Relaxed structures from a DFT study of Fe on Ga's site next to In on Ga's site in GaN (P63mc)

They can include metastable forms and reference structures, such as a clean host or a free molecule. Learned potentials proposed many of the starting structures, and made any amorphous part.

A periodic cell (FeGa76InN78, charge -1, net moment 4 μB), relaxed in HSE06:
156
Lattice="11.1438 -2.7574 5.1846 -1.592 -8.2721 10.3692 6.3679 -5.5148 -10.3692" pbc="T T T"
N 7.964 -6.434 -8.416
Ga 6.369 -7.34 -7.788
N 9.549 -7.356 -5.824
N 12.72 -7.352 -5.826
N 6.37 -7.341 -5.835
N 4.765 -4.604 -5.802
Ga 6.393 -9.177 -5.207
Ga 4.776 -6.437 -5.181
Ga 7.963 -6.431 -5.183
Ga 11.14 -6.435 -5.187
N 6.494 -9.124 -3.279
N 9.585 -9.188 -3.232
N 12.744 -9.189 -3.235
N 15.92 -9.189 -3.235
N 4.779 -6.446 -3.224
N 7.98 -6.414 -3.229
N 11.147 -6.432 -3.232
N 3.187 -3.69 -3.224
N 6.368 -3.677 -3.234
In 4.778 -10.128 -2.56
Ga 7.999 -10.107 -2.59
Ga 11.162 -10.11 -2.591
Ga 14.336 -10.103 -2.6
Ga 9.56 -7.35 -2.592
Ga 12.742 -7.35 -2.598
Ga 6.396 -7.331 -2.586
Ga 15.926 -7.345 -2.585
Ga 4.782 -4.603 -2.594
Ga 7.965 -4.584 -2.597
N 6.441 -12.927 -0.679
N 7.964 -10.108 -0.635
N 11.149 -10.109 -0.636
N 14.327 -10.101 -0.649
N 9.555 -7.353 -0.637
N 12.734 -7.35 -0.641
N 3.17 -7.332 -0.635
N 6.384 -7.336 -0.633
N 4.782 -4.603 -0.638
N 7.961 -4.592 -0.644
N 11.145 -4.598 -0.645
N 3.197 -1.862 -0.637
N 4.777 -10.021 -0.481
Fe 4.774 -11.976 0.03
Ga 7.945 -11.962 -0.009
Ga 11.143 -11.95 0
Ga 14.307 -11.937 -0.022
Ga 3.171 -9.171 0.039
Ga 6.382 -9.173 0.042
Ga 9.552 -9.195 0.003
Ga 12.736 -9.186 0
Ga 4.779 -6.441 0
Ga 7.967 -6.426 0.003
Ga 11.144 -6.434 0
Ga 14.327 -6.439 0.007
Ga 3.19 -3.686 -0.002
Ga 6.369 -3.678 -0.002
Ga 9.552 -3.681 -0.007
Ga 1.602 -0.92 -0.007
N 14.205 -11.881 1.905
N 9.538 -3.716 1.936
N 9.548 -14.708 1.951
N 7.951 -11.948 1.954
N 11.113 -11.945 1.954
N 3.167 -9.176 1.99
N 6.38 -9.18 1.993
N 9.548 -9.191 1.957
N 12.718 -9.17 1.953
N 1.591 -6.429 1.952
N 4.776 -6.435 1.958
N 7.956 -6.441 1.956
N 11.137 -6.437 1.953
N 3.187 -3.679 1.952
N 6.368 -3.678 1.953
N 4.771 -11.944 2.074
Ga 6.354 -12.859 2.598
Ga 9.532 -12.869 2.588
Ga 12.699 -12.865 2.592
Ga 4.773 -10.113 2.598
Ga 7.959 -10.116 2.601
Ga 11.138 -10.109 2.591
Ga 14.304 -10.087 2.597
Ga 6.368 -7.351 2.606
Ga 9.548 -7.355 2.594
Ga 3.181 -7.346 2.603
Ga 12.728 -7.343 2.597
Ga 1.595 -4.593 2.584
Ga 4.777 -4.596 2.591
Ga 7.954 -4.608 2.597
Ga 11.141 -4.599 2.591
Ga 3.18 -1.838 2.589
Ga 6.366 -1.837 2.591
N 14.253 -15.682 4.503
N 9.55 -12.869 4.545
N 12.735 -12.866 4.547
N 11.141 -10.111 4.548
N 9.551 -7.357 4.549
N 1.604 -4.598 4.531
N 4.779 -4.597 4.544
N 7.949 -4.619 4.548
N 11.143 -4.601 4.544
N 6.378 -12.871 4.564
N 1.594 -10.118 4.55
N 4.773 -10.1 4.567
N 7.963 -10.112 4.556
N 6.366 -7.353 4.559
N 3.185 -7.348 4.554
N 12.73 -7.347 4.55
Ga 12.748 -14.719 5.173
Ga 7.961 -11.951 5.188
Ga 11.144 -11.955 5.181
Ga 4.774 -11.949 5.169
Ga 3.182 -9.19 5.188
Ga 6.365 -9.194 5.185
Ga 9.552 -9.192 5.188
Ga 12.729 -9.183 5.184
Ga 1.592 -6.431 5.182
Ga 4.776 -6.432 5.188
Ga 7.959 -6.441 5.191
Ga 11.139 -6.428 5.186
Ga 3.191 -3.677 5.183
Ga 6.372 -3.675 5.178
Ga 9.543 -3.673 5.176
N 12.734 -14.706 7.136
N 11.143 -11.951 7.135
N 7.967 -11.943 7.14
N 3.182 -9.191 7.143
N 6.368 -9.192 7.138
N 9.555 -9.188 7.143
N 1.597 -6.43 7.129
N 4.777 -6.433 7.14
N 7.963 -6.437 7.147
N 11.142 -6.431 7.143
Ga 9.554 -12.868 7.773
Ga 12.735 -12.874 7.782
Ga 1.598 -10.126 7.782
Ga 4.774 -10.112 7.772
Ga 7.96 -10.108 7.77
Ga 11.15 -10.114 7.769
Ga 0.025 -7.403 7.779
Ga 3.182 -7.352 7.78
Ga 6.365 -7.356 7.771
Ga 9.555 -7.351 7.788
N 4.776 -10.113 9.727
N 7.952 -10.116 9.716
N 11.157 -10.121 9.716
N 3.197 -7.352 9.731
N 6.361 -7.357 9.717
N 9.556 -7.355 9.751
Ga 9.555 -9.222 10.349
Ga 11.148 -11.959 10.365
Ga 3.182 -9.192 10.364
Ga 6.366 -9.192 10.361
N 11.156 -11.992 12.308
N 9.552 -9.349 12.272
N 6.36 -9.188 12.309
Ga 7.934 -10.158 12.961

A periodic cell (FeGa76InN78, net moment 5 μB), relaxed in HSE06:
156
Lattice="11.1438 -2.7574 5.1846 -1.592 -8.2721 10.3692 6.3679 -5.5148 -10.3692" pbc="T T T"
N 7.958 -6.584 -8.468
Ga 6.35 -7.39 -7.781
N 6.366 -7.354 -5.825
N 9.546 -7.355 -5.824
N 12.724 -7.353 -5.825
N 4.772 -4.595 -5.822
Ga 6.367 -9.193 -5.189
Ga 7.956 -6.453 -5.151
Ga 4.776 -6.434 -5.185
Ga 11.135 -6.433 -5.185
N 6.371 -9.19 -3.237
N 9.556 -9.192 -3.234
N 12.733 -9.192 -3.232
N 15.917 -9.191 -3.232
N 4.778 -6.434 -3.23
N 7.955 -6.446 -3.206
N 11.13 -6.432 -3.231
N 3.184 -3.68 -3.233
N 6.356 -3.672 -3.206
Ga 4.78 -10.103 -2.602
Ga 7.962 -10.105 -2.601
Ga 11.144 -10.113 -2.594
Ga 14.323 -10.112 -2.595
Ga 6.363 -7.358 -2.582
Ga 9.549 -7.357 -2.584
Ga 12.715 -7.355 -2.593
Ga 15.87 -7.349 -2.594
Ga 4.771 -4.599 -2.584
Ga 7.956 -4.598 -2.593
N 4.774 -10.077 -0.655
N 7.965 -10.097 -0.652
N 3.2 -1.854 -0.652
N 6.392 -12.881 -0.622
N 11.146 -10.111 -0.64
N 14.329 -10.11 -0.641
N 6.369 -7.352 -0.631
N 9.555 -7.35 -0.634
N 12.732 -7.354 -0.639
N 3.179 -7.345 -0.64
N 4.778 -4.603 -0.633
N 7.96 -4.596 -0.637
N 11.147 -4.595 -0.632
Fe 4.752 -11.937 -0.036
Ga 7.996 -11.935 -0.031
Ga 11.156 -11.949 -0.002
Ga 14.33 -11.948 -0.004
Ga 6.373 -9.19 0
Ga 9.558 -9.187 -0.001
Ga 12.737 -9.191 -0.001
Ga 4.776 -6.438 0.004
Ga 7.961 -6.432 0
Ga 11.145 -6.433 0.002
Ga 14.322 -6.435 -0.001
Ga 3.188 -3.686 0
Ga 6.369 -3.678 -0.001
Ga 9.551 -3.678 -0.004
Ga 1.597 -0.956 -0.031
N 4.638 -11.872 1.906
N 8.09 -11.876 1.902
N 14.335 -11.945 1.949
N 9.55 -3.679 1.948
N 9.549 -14.705 1.954
N 11.177 -11.944 1.951
N 3.162 -9.166 1.953
N 6.37 -9.197 1.956
N 9.572 -9.167 1.952
N 12.741 -9.188 1.952
N 1.583 -6.432 1.953
N 4.779 -6.443 1.957
N 7.961 -6.433 1.955
N 11.149 -6.429 1.953
N 3.195 -3.707 1.953
N 6.369 -3.677 1.954
In 6.366 -12.868 2.578
Ga 9.594 -12.861 2.59
Ga 12.753 -12.867 2.593
Ga 4.749 -10.074 2.592
Ga 7.988 -10.08 2.591
Ga 11.152 -10.106 2.59
Ga 14.329 -10.108 2.591
Ga 6.371 -7.356 2.592
Ga 12.736 -7.351 2.592
Ga 3.175 -7.339 2.594
Ga 9.559 -7.34 2.592
Ga 1.588 -4.599 2.59
Ga 4.786 -4.608 2.592
Ga 7.96 -4.595 2.592
Ga 11.142 -4.594 2.583
Ga 3.198 -1.877 2.589
Ga 6.367 -1.839 2.59
N 14.295 -15.64 4.529
N 9.552 -12.865 4.547
N 12.736 -12.867 4.547
N 1.591 -10.11 4.546
N 4.773 -10.109 4.548
N 7.961 -10.112 4.547
N 11.143 -10.11 4.545
N 6.368 -7.358 4.546
N 9.549 -7.355 4.546
N 12.734 -7.351 4.546
N 3.182 -7.349 4.548
N 1.592 -4.595 4.545
N 4.778 -4.598 4.545
N 7.955 -4.601 4.546
N 11.133 -4.603 4.532
N 6.366 -12.868 4.69
Ga 12.721 -14.705 5.183
Ga 4.757 -11.94 5.217
Ga 7.974 -11.94 5.22
Ga 11.145 -11.947 5.186
Ga 14.322 -11.938 5.185
Ga 3.181 -9.188 5.182
Ga 6.368 -9.195 5.186
Ga 9.552 -9.191 5.185
Ga 12.732 -9.188 5.184
Ga 1.59 -6.433 5.186
Ga 4.778 -6.436 5.182
Ga 7.958 -6.437 5.184
Ga 11.139 -6.438 5.183
Ga 3.187 -3.68 5.182
Ga 6.366 -3.677 5.183
Ga 9.548 -3.682 5.181
N 12.698 -14.702 7.136
N 11.137 -11.947 7.139
N 3.185 -9.191 7.133
N 6.366 -9.194 7.141
N 9.545 -9.199 7.139
N 11.128 -6.462 7.136
N 1.594 -6.433 7.14
N 4.779 -6.435 7.134
N 7.958 -6.436 7.138
N 7.965 -11.946 7.166
Ga 9.553 -12.869 7.786
Ga 12.727 -12.864 7.775
Ga 1.598 -10.115 7.769
Ga 4.774 -10.106 7.786
Ga 7.957 -10.109 7.788
Ga 11.139 -10.111 7.778
Ga 0.006 -7.354 7.784
Ga 3.19 -7.355 7.767
Ga 6.367 -7.355 7.774
Ga 9.542 -7.366 7.778
N 4.778 -10.11 9.737
N 7.961 -10.108 9.74
N 11.144 -10.11 9.733
N 3.206 -7.358 9.716
N 6.375 -7.354 9.727
N 9.552 -7.356 9.732
Ga 11.145 -11.947 10.371
Ga 3.185 -9.192 10.367
Ga 6.368 -9.189 10.37
Ga 9.554 -9.193 10.375
N 11.147 -11.948 12.326
N 6.366 -9.189 12.322
N 9.554 -9.193 12.331
Ga 7.952 -10.115 12.95

A periodic cell (FeGa76InN78, charge +1, net moment 4 μB), relaxed in HSE06:
156
Lattice="11.1438 -2.7574 5.1846 -1.592 -8.2721 10.3692 6.3679 -5.5148 -10.3692" pbc="T T T"
N 7.954 -6.439 -8.417
Ga 6.368 -7.35 -7.767
N 9.55 -7.354 -5.823
N 12.735 -7.351 -5.819
N 6.367 -7.35 -5.817
N 4.769 -4.598 -5.825
Ga 6.368 -9.193 -5.19
Ga 4.777 -6.435 -5.181
Ga 7.959 -6.433 -5.188
Ga 11.14 -6.433 -5.196
N 6.367 -9.193 -3.238
N 9.557 -9.192 -3.231
N 12.738 -9.192 -3.23
N 15.92 -9.195 -3.231
N 4.776 -6.433 -3.231
N 7.959 -6.431 -3.23
N 11.14 -6.434 -3.231
N 3.227 -3.669 -3.229
N 6.377 -3.67 -3.239
Ga 4.778 -10.109 -2.592
Ga 7.958 -10.108 -2.607
Ga 11.15 -10.121 -2.607
Ga 14.33 -10.109 -2.587
Ga 6.365 -7.358 -2.607
Ga 9.546 -7.356 -2.619
Ga 12.725 -7.36 -2.615
Ga 15.919 -7.357 -2.595
Ga 4.805 -4.598 -2.589
Ga 7.962 -4.586 -2.607
N 7.956 -10.11 -0.656
N 11.159 -10.128 -0.656
N 6.366 -7.356 -0.656
N 7.956 -4.574 -0.657
N 6.367 -12.864 -0.638
N 4.778 -10.109 -0.638
N 14.333 -10.113 -0.634
N 3.183 -7.354 -0.638
N 12.718 -7.372 -0.614
N 9.581 -7.34 -0.642
N 4.78 -4.596 -0.638
N 11.124 -4.598 -0.619
N 3.185 -1.837 -0.637
Ga 7.96 -11.951 -0.002
Ga 11.147 -11.965 0
Ga 14.331 -11.957 0
Ga 4.776 -11.946 0.002
Ga 3.185 -9.193 0.002
Ga 6.37 -9.19 -0.006
Ga 9.564 -9.234 -0.039
Ga 12.738 -9.231 0.012
Ga 4.772 -6.433 -0.002
Ga 7.93 -6.401 -0.04
Fe 11.173 -6.419 -0.033
Ga 14.346 -6.425 0.015
Ga 3.191 -3.674 0.003
Ga 6.36 -3.663 -0.001
Ga 1.598 -0.914 0.002
N 11.327 -6.334 1.843
N 7.948 -11.971 1.95
N 9.562 -9.331 1.893
N 6.371 -9.189 1.949
N 4.749 -6.431 1.949
N 7.846 -6.357 1.891
N 9.545 -14.705 1.954
N 11.156 -11.979 1.953
N 14.329 -11.952 1.955
N 4.771 -11.949 1.955
N 3.178 -9.195 1.955
N 12.738 -9.196 1.959
N 1.581 -6.434 1.953
N 3.179 -3.677 1.953
N 6.35 -3.653 1.951
N 9.555 -3.677 1.958
Ga 6.359 -12.877 2.59
Ga 9.549 -12.872 2.59
Ga 12.745 -12.881 2.597
Ga 11.16 -10.156 2.595
Ga 4.774 -10.11 2.589
Ga 7.945 -10.144 2.585
Ga 14.337 -10.12 2.595
Ga 3.169 -7.355 2.59
In 9.56 -7.351 2.565
Ga 12.815 -7.363 2.596
Ga 6.331 -7.347 2.584
Ga 1.595 -4.598 2.601
Ga 4.77 -4.593 2.589
Ga 7.933 -4.56 2.592
Ga 11.179 -4.527 2.592
Ga 3.18 -1.839 2.59
Ga 6.36 -1.826 2.594
N 6.365 -12.868 4.545
N 9.551 -12.867 4.547
N 1.586 -10.115 4.55
N 4.777 -10.108 4.542
N 7.964 -10.108 4.54
N 11.144 -10.116 4.548
N 3.181 -7.355 4.543
N 6.373 -7.35 4.539
N 12.738 -7.351 4.54
N 4.777 -4.597 4.544
N 7.96 -4.595 4.545
N 11.149 -4.598 4.537
N 14.328 -15.626 4.552
N 12.737 -12.872 4.554
N 1.594 -4.598 4.551
N 9.566 -7.346 4.668
Ga 12.735 -14.709 5.188
Ga 11.144 -11.955 5.187
Ga 4.776 -11.945 5.179
Ga 7.958 -11.947 5.177
Ga 3.189 -9.189 5.183
Ga 6.37 -9.189 5.18
Ga 9.554 -9.21 5.213
Ga 12.734 -9.195 5.185
Ga 1.595 -6.435 5.185
Ga 4.775 -6.437 5.178
Ga 7.946 -6.424 5.212
Ga 11.167 -6.422 5.223
Ga 3.185 -3.679 5.18
Ga 6.365 -3.675 5.18
Ga 9.552 -3.678 5.185
N 7.962 -11.946 7.135
N 3.191 -9.187 7.135
N 6.372 -9.19 7.134
N 1.601 -6.427 7.135
N 4.779 -6.439 7.131
N 12.727 -14.712 7.152
N 11.139 -11.955 7.151
N 9.55 -9.2 7.157
N 7.954 -6.43 7.156
N 11.152 -6.43 7.162
Ga 9.542 -12.868 7.758
Ga 12.735 -12.87 7.78
Ga 1.609 -10.101 7.783
Ga 4.781 -10.105 7.773
Ga 7.956 -10.109 7.782
Ga 11.141 -10.112 7.784
Ga 3.188 -7.35 7.774
Ga 6.366 -7.356 7.781
Ga 9.552 -7.353 7.776
Ga 0.011 -7.327 7.781
N 4.775 -10.103 9.727
N 7.959 -10.106 9.735
N 11.142 -10.114 9.735
N 3.183 -7.352 9.728
N 6.371 -7.357 9.732
N 9.554 -7.355 9.73
Ga 7.934 -11.928 10.378
Ga 11.159 -11.938 10.383
Ga 3.184 -9.188 10.37
Ga 6.365 -9.19 10.373
Ga 9.551 -9.188 10.372
N 11.174 -11.916 12.325
N 6.37 -9.199 12.326
N 9.553 -9.19 12.326
Ga 7.962 -10.103 12.967

A periodic cell (FeGa76InN78, charge +1, net moment 4 μB), relaxed in HSE06:
156
Lattice="11.1438 -2.7574 5.1846 -1.592 -8.2721 10.3692 6.3679 -5.5148 -10.3692" pbc="T T T"
N 7.953 -6.577 -8.476
Ga 6.352 -7.398 -7.776
N 6.369 -7.355 -5.825
N 9.551 -7.351 -5.829
N 12.741 -7.354 -5.823
N 4.775 -4.594 -5.83
Ga 6.369 -9.195 -5.189
Ga 7.958 -6.453 -5.156
Ga 4.778 -6.438 -5.184
Ga 11.139 -6.431 -5.186
N 6.372 -9.19 -3.232
N 9.558 -9.189 -3.237
N 12.734 -9.193 -3.229
N 15.916 -9.198 -3.225
N 4.779 -6.432 -3.232
N 7.956 -6.441 -3.212
N 11.13 -6.431 -3.234
N 3.185 -3.681 -3.236
N 6.357 -3.67 -3.206
Ga 4.792 -10.11 -2.608
Ga 7.969 -10.101 -2.607
Ga 11.143 -10.114 -2.594
Ga 14.316 -10.122 -2.587
Ga 6.365 -7.352 -2.586
Ga 9.549 -7.355 -2.587
Ga 12.705 -7.358 -2.588
Ga 15.838 -7.367 -2.588
Ga 4.771 -4.598 -2.583
Ga 7.956 -4.596 -2.59
N 7.968 -10.091 -0.657
N 3.195 -1.845 -0.655
N 6.345 -12.861 -0.637
N 4.794 -10.111 -0.622
N 11.147 -10.113 -0.64
N 14.33 -10.113 -0.635
N 3.188 -7.353 -0.64
N 12.733 -7.356 -0.638
N 6.37 -7.348 -0.634
N 9.555 -7.349 -0.637
N 4.778 -4.599 -0.634
N 7.961 -4.593 -0.635
N 11.146 -4.595 -0.631
Ga 14.332 -11.951 0.002
Fe 4.748 -11.936 -0.033
Ga 7.994 -11.919 -0.04
Ga 11.152 -11.949 -0.003
Ga 3.175 -9.177 0.009
Ga 6.395 -9.174 0.004
Ga 9.565 -9.183 -0.002
Ga 12.737 -9.193 0.001
Ga 4.778 -6.433 0.005
Ga 7.965 -6.429 0
Ga 11.145 -6.434 0.001
Ga 14.319 -6.434 0
Ga 3.187 -3.684 -0.001
Ga 6.369 -3.677 0.001
Ga 9.552 -3.677 -0.003
Ga 1.588 -0.964 -0.039
N 4.592 -11.857 1.84
N 8.077 -11.875 1.892
N 9.552 -14.705 1.954
N 14.343 -11.952 1.964
N 11.175 -11.948 1.951
N 3.155 -9.159 1.954
N 6.37 -9.194 1.954
N 9.572 -9.17 1.95
N 12.743 -9.192 1.954
N 1.583 -6.431 1.952
N 4.779 -6.44 1.956
N 7.963 -6.432 1.955
N 11.15 -6.432 1.952
N 3.194 -3.703 1.951
N 6.371 -3.677 1.956
N 9.554 -3.676 1.96
In 6.363 -12.87 2.563
Ga 9.592 -12.862 2.587
Ga 12.752 -12.867 2.597
Ga 7.99 -10.078 2.592
Ga 11.153 -10.107 2.59
Ga 14.333 -10.107 2.591
Ga 4.742 -10.04 2.585
Ga 12.738 -7.354 2.59
Ga 3.174 -7.328 2.596
Ga 6.373 -7.347 2.594
Ga 9.56 -7.342 2.593
Ga 1.589 -4.599 2.59
Ga 4.785 -4.605 2.592
Ga 7.959 -4.596 2.592
Ga 11.145 -4.602 2.581
Ga 3.2 -1.876 2.586
Ga 6.37 -1.842 2.591
N 9.551 -12.865 4.542
N 1.591 -10.111 4.547
N 4.773 -10.116 4.531
N 7.961 -10.113 4.544
N 11.146 -10.112 4.545
N 6.368 -7.358 4.545
N 9.549 -7.357 4.546
N 12.738 -7.355 4.544
N 3.185 -7.349 4.548
N 1.594 -4.594 4.545
N 4.781 -4.596 4.545
N 7.958 -4.599 4.548
N 11.133 -4.613 4.531
N 14.346 -15.64 4.58
N 12.744 -12.87 4.552
N 6.355 -12.862 4.667
Ga 12.714 -14.693 5.203
Ga 4.753 -11.938 5.223
Ga 7.973 -11.939 5.214
Ga 11.142 -11.945 5.187
Ga 3.18 -9.187 5.18
Ga 6.37 -9.195 5.183
Ga 9.554 -9.193 5.186
Ga 12.735 -9.191 5.184
Ga 11.143 -6.451 5.183
Ga 1.594 -6.431 5.181
Ga 4.779 -6.434 5.184
Ga 7.958 -6.443 5.186
Ga 3.189 -3.678 5.18
Ga 6.367 -3.68 5.188
Ga 9.553 -3.719 5.198
N 12.692 -14.7 7.142
N 11.135 -11.947 7.139
N 3.189 -9.193 7.13
N 6.365 -9.196 7.137
N 9.544 -9.201 7.14
N 11.129 -6.463 7.135
N 1.597 -6.431 7.139
N 4.781 -6.435 7.136
N 7.957 -6.439 7.139
N 7.961 -11.947 7.159
Ga 9.55 -12.869 7.785
Ga 12.72 -12.859 7.782
Ga 1.602 -10.116 7.763
Ga 4.775 -10.105 7.789
Ga 7.956 -10.111 7.785
Ga 11.139 -10.11 7.776
Ga 0.013 -7.357 7.756
Ga 3.193 -7.356 7.762
Ga 6.367 -7.358 7.777
Ga 9.542 -7.368 7.777
N 4.779 -10.106 9.742
N 7.961 -10.109 9.74
N 11.146 -10.11 9.733
N 3.192 -7.358 9.714
N 6.373 -7.357 9.735
N 9.553 -7.355 9.734
Ga 11.144 -11.948 10.368
Ga 3.184 -9.191 10.367
Ga 6.371 -9.191 10.375
Ga 9.555 -9.192 10.362
N 11.148 -11.95 12.326
N 6.38 -9.196 12.342
N 9.56 -9.193 12.326
Ga 7.975 -10.116 12.939

A periodic cell (FeGa76InN78, charge -1, net moment 4 μB), relaxed in HSE06:
156
Lattice="11.1438 -2.7574 5.1846 -1.592 -8.2721 10.3692 6.3679 -5.5148 -10.3692" pbc="T T T"
N 7.959 -6.585 -8.469
Ga 6.349 -7.383 -7.785
N 6.365 -7.354 -5.826
N 9.543 -7.356 -5.825
N 12.712 -7.353 -5.826
N 4.762 -4.601 -5.807
Ga 6.367 -9.191 -5.187
Ga 4.774 -6.435 -5.181
Ga 7.954 -6.45 -5.155
Ga 11.134 -6.434 -5.188
N 6.375 -9.189 -3.242
N 9.557 -9.192 -3.234
N 12.732 -9.193 -3.233
N 15.914 -9.191 -3.228
N 4.778 -6.439 -3.226
N 7.955 -6.447 -3.207
N 11.126 -6.432 -3.232
N 3.183 -3.682 -3.231
N 6.356 -3.672 -3.21
Ga 4.782 -10.102 -2.575
Ga 7.96 -10.106 -2.599
Ga 11.145 -10.113 -2.595
Ga 14.327 -10.11 -2.596
Ga 6.364 -7.362 -2.577
Ga 9.547 -7.357 -2.584
Ga 12.716 -7.353 -2.597
Ga 15.876 -7.336 -2.592
Ga 4.772 -4.601 -2.586
Ga 7.955 -4.597 -2.599
N 6.455 -12.926 -0.656
N 7.968 -10.098 -0.652
N 4.781 -9.999 -0.663
N 3.21 -1.87 -0.652
N 11.149 -10.11 -0.64
N 14.328 -10.112 -0.64
N 9.557 -7.35 -0.634
N 12.731 -7.355 -0.64
N 3.171 -7.331 -0.637
N 6.382 -7.336 -0.629
N 4.783 -4.605 -0.634
N 7.965 -4.591 -0.642
N 11.149 -4.597 -0.638
Fe 4.762 -11.933 -0.048
Ga 7.986 -11.949 -0.04
Ga 11.161 -11.95 -0.001
Ga 14.333 -11.949 -0.001
Ga 3.192 -9.181 -0.003
Ga 6.366 -9.187 0
Ga 9.555 -9.19 -0.001
Ga 12.738 -9.191 -0.001
Ga 4.778 -6.442 0.001
Ga 7.965 -6.426 0.001
Ga 11.145 -6.433 0.002
Ga 14.321 -6.435 0.001
Ga 3.191 -3.691 -0.001
Ga 6.372 -3.678 -0.002
Ga 1.605 -0.95 -0.039
N 8.092 -11.877 1.899
N 14.335 -11.945 1.945
N 9.552 -3.685 1.937
N 9.549 -14.706 1.951
N 4.624 -11.856 1.985
N 11.179 -11.945 1.953
N 3.158 -9.156 1.956
N 6.372 -9.191 1.962
N 9.573 -9.168 1.953
N 12.741 -9.188 1.953
N 1.58 -6.428 1.954
N 4.78 -6.441 1.957
N 7.963 -6.431 1.956
N 11.149 -6.431 1.952
N 3.197 -3.708 1.953
N 6.372 -3.677 1.953
In 6.346 -12.854 2.555
Ga 9.591 -12.861 2.587
Ga 12.757 -12.87 2.596
Ga 4.745 -10.077 2.6
Ga 7.983 -10.083 2.586
Ga 11.152 -10.108 2.59
Ga 14.33 -10.113 2.597
Ga 6.373 -7.357 2.592
Ga 12.736 -7.352 2.594
Ga 3.174 -7.338 2.592
Ga 9.559 -7.341 2.592
Ga 1.588 -4.595 2.589
Ga 4.788 -4.607 2.592
Ga 7.965 -4.594 2.596
Ga 11.142 -4.592 2.584
Ga 3.195 -1.873 2.587
Ga 6.37 -1.836 2.592
N 14.242 -15.687 4.506
N 9.552 -12.866 4.546
N 12.739 -12.869 4.548
N 1.592 -10.111 4.543
N 7.96 -10.113 4.547
N 11.142 -10.112 4.545
N 6.366 -7.36 4.548
N 9.549 -7.359 4.546
N 3.181 -7.346 4.547
N 12.731 -7.35 4.547
N 1.592 -4.593 4.542
N 4.776 -4.599 4.545
N 7.947 -4.618 4.547
N 11.133 -4.608 4.531
N 4.771 -10.098 4.566
N 6.369 -12.87 4.688
Ga 12.739 -14.721 5.175
Ga 11.151 -11.953 5.183
Ga 4.756 -11.94 5.203
Ga 7.971 -11.944 5.214
Ga 3.179 -9.186 5.185
Ga 6.366 -9.196 5.188
Ga 9.551 -9.195 5.184
Ga 12.729 -9.186 5.185
Ga 1.59 -6.43 5.184
Ga 4.777 -6.436 5.181
Ga 7.956 -6.442 5.184
Ga 11.138 -6.434 5.182
Ga 3.186 -3.679 5.182
Ga 6.369 -3.676 5.179
Ga 9.542 -3.675 5.178
N 12.69 -14.702 7.134
N 11.137 -11.946 7.138
N 3.183 -9.19 7.137
N 6.369 -9.194 7.144
N 9.546 -9.199 7.137
N 11.127 -6.46 7.135
N 1.6 -6.429 7.13
N 4.781 -6.435 7.133
N 7.958 -6.438 7.139
N 7.966 -11.944 7.163
Ga 9.554 -12.87 7.782
Ga 12.732 -12.867 7.768
Ga 1.595 -10.115 7.772
Ga 4.772 -10.108 7.782
Ga 7.959 -10.109 7.788
Ga 11.139 -10.111 7.777
Ga 0.013 -7.359 7.794
Ga 3.188 -7.352 7.771
Ga 6.368 -7.354 7.776
Ga 9.543 -7.366 7.778
N 4.782 -10.111 9.733
N 7.965 -10.106 9.737
N 11.144 -10.109 9.731
N 3.222 -7.358 9.716
N 6.38 -7.353 9.725
N 9.555 -7.357 9.73
Ga 7.962 -11.948 10.363
Ga 11.146 -11.949 10.368
Ga 3.185 -9.192 10.362
Ga 6.37 -9.189 10.369
Ga 9.555 -9.191 10.386
N 11.147 -11.956 12.314
N 6.363 -9.187 12.313
N 9.556 -9.193 12.334
Ga 7.95 -10.119 12.968
